Computed values

elementary step CH3C(CH)O* → CH3CCH* + O* at the Al/Co-terminated (110) surface of CoAl / harmonic transition-state theory on optB88-vdW//rev-vdW-DF2 (remark: the same calculation in rev-vdW-DF2 missed its lab check on barriers) / log10 k_f(200 °C) in s⁻¹ 10.1 / log10 k_f(300 °C) in s⁻¹ 10.6 / log10 k_f(400 °C) in s⁻¹ 10.9 / log10 of the reverse rate constant in s⁻¹ at 300 °C, per site at unit coverages 0.9
Co-doped Σ9 (221)[1-10] symmetric tilt grain boundary in fcc Cu, on Cu sites, solute coverage 1.3 atoms/nm² / LDA + Landauer transport (remark: the same calculation in r2SCAN missed its lab check on pure metals' clean boundaries; the solute hardly binds there; the solute's site lies off the boundary plane; what a magnetic solute adds depends strongly on the functional; may not be converged) / AR_↑ 0.520 fΩ m² / spin-down resistance-area product 0.922 fΩ m²
CoSi2 (space group Fm-3m), free-standing 0.61 nm thick (111) film, 6 atomic layers, both faces Si-terminated and cut 0.77 Å above the next Co layer, with 8.2 F atoms/nm² adsorbed in an ordered layer on the top face, 300 K, current along [10-1] / DFT-r2SCAN (remark: not checked against measurements) / ballistic electrical conductance per unit transverse length 4.16 G₀/nm / ballistic conductance normalised to cross-sectional area 0.526 ×10¹⁵ S/m² / ballistic conductance per unit area normalised by its bulk value 0.658 / conductivity relative to bulk at the same constant relaxation time 0.634 / ballistic conductance relative to the clean film along the same crystal direction 0.495
amorphous Ga2O3 (a-Ga2O3), O atom (neighbours Ga at 1.88 Å (which has 4 O), Ga at 1.91 Å (5 O), Ga at 2.01 Å (5 O); 2.56 Å from the defect) at an O vacancy (charge +1; the missing O was bonded to 3 Ga; nearest metals Ga at 1.7 Å, Ga at 2.0 Å, Ga at 2.8 Å, Ga at 3.1 Å and Ga at 3.4 Å) / LAK on r2SCAN geometries (remark: not checked against measurements; a learned potential made the glass; it may ionize in a larger cell; this form is never the stable one in HSE06) / isotropic ¹⁷O hyperfine constant a_iso -197 MHz / smallest-magnitude principal value of the ¹⁷O hyperfine tensor -187 MHz / ¹⁷O HFC tensor principal value of intermediate magnitude -188 MHz / largest-magnitude principal value of the ¹⁷O hyperfine tensor -218 MHz
bare W(110) versus amorphous SiO2 with 4.1 OH per nm², initial uptake of tricarbonyl(trimethylenemethane)ruthenium after the inhibitor aniline (100 Pa; a full layer wherever it stays), precursor at 10 Pa / transition-state theory on r2SCAN+rVV10 (no better than guessing on published processes) (remark: this method missed its lab check on sticking probabilities; first steps on ideal surfaces, not a film's selectivity; one patch of a glass that a learned potential made; the reference surface relaxed to a lower form; the slab has a lower form; this approach missed its lab check on selectivity; uptake on W(110) may be too high) / log10 of the W(110)/SiO2 uptake rate ratio at 150 °C 7.6
polar orthorhombic (Pca21) Hf0.5Zr0.5O2 with Sc on 6.25% of the cation sites and compensating vacancies on 1.56% of the O sites, (001) film at +3% biaxial strain, one quasi-random Hf15Zr15Sc2O63 cell / r2SCAN+rVV10 / mass density ρ 7.632 g/cm³ / effective polar phonon frequency 275 1/cm
gas-phase reaction SiH3(OAc) → SiH3 + OAc / a collision-limit estimate on r2SCAN-D4//PBE0-D3(BJ) (remark: not checked against measurements) / log10 of the upper limit to the high-pressure-limit rate constant (s⁻¹) at 200 °C -28.2 / log10 of the upper limit to the high-pressure-limit rate constant (s⁻¹) at 300 °C -20.0 / log10 of the upper limit to the high-pressure-limit rate constant (s⁻¹) at 400 °C -14.2
reaction IrO(cod)* → Ir(cod)* + O* on Ir(111), cod: 1,5-cyclooctadiene / RPBE//rev-vdW-DF2 (remark: this method puts whole depositions too far uphill) / ΔE_rxn (species adsorbed separately) -0.35 eV
gas-phase reaction HfCl4 + Si(CH3)(OSiH3)3 → Hf(CH3)Cl3 + SiCl(OSiH3)3, second reactant: a molecular model of a methyl; surface modeled: a low-k organosilicate / PW6B95-D3(BJ)//ωB97X-D3(BJ) (remark: not checked against measurements; another of the model's groups binds in the highest saddle, which may lie too low) / enthalpy of the singlet transition state relative to the separated reactants at 298 K 113.6 kJ mol⁻¹
low-density amorphous InGaZnO4 (5.24 g/cm³) with one O atom replaced by Cl, site: O, original coordination: 2 Ga (1.82, 1.89 Å) + 1 Zn (2.03 Å), Fermi level: CBM, reference states: ½Cl2 and ½O2 / HSE06 (relaxed in HSE06) (remark: a learned potential made the glass; not checked against measurements; one site in one model) / formation energy of the defect in the +1 charge state 1.29 eV / formation energy of the defect in the -1 charge state 1.75 eV
atomic F adsorbed on Ni-terminated δ-Ni2Si(100) (axes b < a < c) / rev-vdW-DF2 (remark: this method missed its lab check) / energy of adsorption (negative = exothermic) -4.71 eV / E_form using HF gas and H2 gas as references -0.82 eV
gaseous SiEt2Cl2, name: dichlorodiethylsilane / CCSD(T)//ωB97X-D3(BJ) (remark: the ion is at best metastable) / electron affinity (adiabatic) -0.12 eV
amorphous Ga-Zn oxide (Ga:Zn = 1:5), Zn atom (bonded to 4 O; 3.76 Å from the defect) at an O vacancy (charge 0; the missing O was bonded to 4 Zn; nearest metals Zn at 1.4 Å, Zn at 1.9 Å, Zn at 1.9 Å, Ga at 3.3 Å and Zn at 3.5 Å) / LAK on r2SCAN geometries (remark: such values missed their lab check; a learned potential made the glass) / ⁶⁷Zn NMR quadrupolar coupling parameter C_Q -19.3 MHz
amorphous MgAl2O4, reaction Al-O + H2O → Al-OH + H-O of one molecule with one Al-O bond, at one 1.78 Å bond picked as typical, with the attacked Al bonded to 4 O, and the leaving O to 3 Al at angles of 112° and 117° to the bond, before the molecule comes / r2SCAN+rVV10 (remark: a learned potential made the glass) / Bader charge on the attacked Al atom 2.49 e / net atomic charge of the leaving O from Bader analysis -1.68 e
Ag in place of one Ru atom 1.3 Å below the Al-terminated RuAl(100) surface / BEEF-vdW on rescaled rev-vdW-DF2 geometries (remark: the same calculation in rev-vdW-DF2 missed its lab check on pure metals) / E_sub (Ag replacing Ru, solid Ag and Ru as references) 1.45 eV / segregation energy ΔE_seg referenced to a like site 4.3 Å beneath the surface (negative values favour this site) 0.73 eV
clean Ru(0001), C atom (in C13H17HfO; bonded to H, 2 C and Hf; one of 6 alike) of reacted Hf(MeCp)2Me(OMe) (split into C13H17HfO (on Ru) and CH3 (on Ru)), coverage 0.63 × 10¹⁴ cm⁻² / r2SCAN on r2SCAN+rVV10 geometries (remark: other products may be lower; a charge-transfer final state, so the main line may lie higher) / final-state Bader charge of C, including the core-hole charge -1.30 e / Bader electrons gained by the adsorbate upon core-hole creation (overestimates the charge transfer) 0.73
a-Si3N4 with 4.3 NH2/nm² and 4.3 NH/nm², tetrakis(dimethylamido)hafnium adsorbed on a full inhibitor layer of trichloro(propyl)silane (bound by Si(nPr)Cl3 + H* → SiC3H7Cl2* + HCl; 2.6 per nm²), 1.16 nm² surface unit cell / r2SCAN+rVV10 (remark: not checked against measurements; one patch of a glass that a learned potential made; the slab has a lower form) / adsorption energy for molecular (undissociated) adsorption, negative if favourable -0.79 eV
Nb on W's site in free-standing monolayer WSe2 (2H) under 4% biaxial tension / DFT-HSE06 (remark: such values missed their lab check) / (+/0) CTL above the VBM -0.24 eV / (+/0) CTL below the CBM 1.72 eV / (+1/0) transition level referenced to vacuum -5.83 eV / (0/−) CTL above the VBM 0.56 eV / (0/−) CTL below the CBM 0.93 eV / (0/-1) transition level referenced to vacuum -5.04 eV
a-SiO2 with a surface OH coverage of 4.1 per nm², reaction O-H* + Mo(NMe2)4 → O-Mo(NMe2)3* + HNMe2 (Mo(NMe2)4 = tetrakis(dimethylamido)molybdenum) at a full inhibitor layer of (dimethylamino)trimethylsilane (bound by SiMe3(NMe2) + H* → SiC3H9* + C2H7N; 2.8 per nm²), less one molecule per cell,, 1.45 nm² surface unit cell, gas-phase pressure of 10 Pa / transition-state theory on r2SCAN+rVV10 (remark: not checked against measurements; its electronic state is in doubt; one patch of a glass that a learned potential made; the slab has a lower form; with estimated vibrations) / Arrhenius-form activation energy for release of the gaseous product from the surface at 250 °C 0.65 eV / log10 A (s⁻¹) for desorption of the gaseous product at 250 °C 18.9 / log10 k_des (k_des in s⁻¹) for the gaseous product at 250 °C 12.7
wurtzite Al0.67Sc0.33N alloyed with Ga at 16.7% of the cation sites, ε = +3% (biaxial), (0001) film, Al24Sc16Ga8N48 SQS supercell, collective wurtzite-to-wurtzite inversion via the layered-hexagonal geometry / DFT-PBEsol / spontaneous polarisation along c, taken as half the switched charge 87.7 μC/cm²
model Ru native oxide: disordered RuO2 overlayer on Ru(0001), 3.8 OH per nm², reaction O-H* + WF6 → O-WF5* + HF, 1.57 nm² surface unit cell / optB88-vdW//r2SCAN+rVV10 (remark: r2SCAN+rVV10 missed its lab check on barriers; a lower path may exist; its electronic state is in doubt; one patch of a glass that a learned potential made) / saddle-point energy relative to the isolated reactants -0.18 eV
Sn in place of one Mo atom in the top plane of the stepped Mo(321) surface / rev-vdW-DF2 / h_Sn above the clean-surface top atomic plane 0.48 Å / off-center displacement of Sn 0.49 Å / minimum Sn–Mo interatomic distance 2.80 Å / Bader charge on Sn -0.20 e / maximum displacement of the host atoms 0.12 Å
AlMe2Cl adsorbed on bare amorphous HfO2, coverage 0.84 per nm², intact / HSE06-D3//r2SCAN+rVV10 (remark: not checked against measurements; one small patch, and a learned potential made the glass; counts from the monomer, though the vapour can be largely dimers) / adsorption energy, defined as E(adsorbate/surface) − E(surface) − E(free adsorbate) -3.41 eV
gaseous B(OiPr)⁺, doublet, cation of: isopropoxoboron / ωB97X-D3(BJ) / Hirshfeld atomic charge of B 0.62 e / Hirshfeld charge of the isopropoxy group 0.38 e / net Hirshfeld spin population at the B site 0.99 / isopropoxide Hirshfeld spin population 0.01
aqueous equilibrium [TeF4(H2O)] + F⁻ ⇌ [TeF5(H2O)]⁻ / PBE0-D3(BJ)/SMD//B3LYP-D4 with 12 explicit outer waters (remark: the same calculation in ωB97M-V/SMD missed its lab check; the method's mean absolute error on like measurements is 2.2 log units) / log10 K_assoc at T = 25 °C -0.8
zinc-blende InAs (space group F-43m), interstitial F atom (F_i), q = -1, without phonon-carrier scattering / r2SCAN + T-matrix and Boltzmann transport (remark: this method missed its lab check on dopants that give free carriers; the defect's scattering is probably a little low; the host's gap nearly or wholly closes in this functional) / critical defect density n_c for a 10% loss of lattice thermal conductivity (LTC) at room temperature 1.7e+19 per cm³ / critical defect density n_c for a 50% loss of lattice thermal conductivity (LTC) at room temperature 3.4e+20 per cm³
m-HfO2(010) with TiN(001) top and bottom electrodes and 7.5 additional O atoms per nm², O atom (bonded to 3 Hf at 1.99 to 2.23 Å; 2.2 Å from the defect's centre; 3.8 Å into the monoclinic HfO2(010) from the electrode's outer plane) at an O vacancy (1.6 Å into the monoclinic HfO2(010) from the electrode's outer plane) in a stack / PBEsol ΔSCF on r2SCAN geometries (remark: atoms' shifts narrowly missed their lab check; one small model of the interface; a lower structure may be missing; the shift's zero is unsure by a few tenths of an eV) / O 1s core-level binding-energy shift ΔE_B from the mean peak position 3 to 5.5 Å from the metal in monoclinic HfO2(010) with the defect absent 0.30 eV / O 1s ΔBE, initial-state part (ref. mean line 3–5.5 Å from the metal in defect-free m-HfO2(010)) 0.34 eV / final-state term of ΔE_B(O 1s) relative to the mean E_B at 3–5.5 Å from the metal in defect-free monoclinic HfO2(010) -0.04 eV
gaseous ZnCl2(AsH3), name: (arsine)dichlorozinc / CCSD(T)//ωB97X-D3(BJ) (remark: not checked against measurements; DFT may falsely share the charge between the ion's pieces) / adiabatic ionization potential (cation consists of loosely bound fragments) 9.49 eV
B2H6 adsorbed on bare Si(100), with buckled dimers (p(2×2)), coverage 0.85 per nm², reacted: 1 of its B on 1 Si, 1 of its H on 1 Si, rearranged, and in the adsorbate 1 B-H bond opened / rev-vdW-DF2//r2SCAN+rVV10 (remark: the same calculation in r2SCAN+rVV10 missed its lab check; other products may be lower) / reactive adsorption energy E_ads vs. gas-phase adsorbate (more negative = stronger binding) -1.13 eV
wurtzite GaN / r2SCAN + 3- and 4-phonon and isotope scattering (remark: not checked against measurements) / average phonon scattering rate at 1 THz and 300 K 1.2 ns⁻¹ / average phonon scattering rate at 1.5 THz and 300 K 2.2 ns⁻¹ / average phonon scattering rate at 2 THz and 300 K 3.8 ns⁻¹ / average phonon scattering rate at 3 THz and 300 K 12 ns⁻¹ / average phonon scattering rate at 4 THz and 300 K 30 ns⁻¹ / average phonon scattering rate at 6 THz and 300 K 27 ns⁻¹
the gas-phase ion-pair formation e⁻ + Al(NH3) → Al⁻ + NH3⁺ + e⁻ / B2GP-PLYP-D3(BJ)//ωB97X-D3(BJ) (remark: not checked against measurements; a structure keeps a stray imaginary mode) / thermochemical threshold at 0 K 10.22 eV
amorphous indium gallium zinc oxide with an atomic ratio of In:Ga:Zn = 3:2:1, O atom (neighbours Ga at 1.82 Å (which has 5 O), Zn at 2.00 Å (5 O), In at 2.14 Å (6 O); 8.02 Å from the defect) with the most spin in its sphere at interstitial H (charge 0; as H on metal; nearest metals Ga at 1.8 Å, In at 2.0 Å, Zn at 2.4 Å, In at 2.5 Å and Ga at 2.8 Å) / HSE06 on r2SCAN geometries (remark: a learned potential made the glass; the structure isn't a minimum in HSE06; this form is never the stable one in HSE06) / isotropic ¹⁷O hyperfine constant a_iso -10.9 MHz / smallest-magnitude principal value of the ¹⁷O hyperfine tensor 13.2 MHz / ¹⁷O HFC tensor principal value of intermediate magnitude 13.3 MHz / largest-magnitude principal value of the ¹⁷O hyperfine tensor -59.1 MHz